an O vacancy with added 2 F near the interface of amorphous Al2O3 on amorphous InGaZn4O7, 0.1 Å into the amorphous Al2O3 from interface 1 by r²SCAN (remark: one site in one model; shallow levels aren't counted) => q for E$_{VBM}$ ≤ E$_{F}$ ≤ E$_{CBM}$ in a-InGaZn$_{4}$O$_{7}$ 0.00 e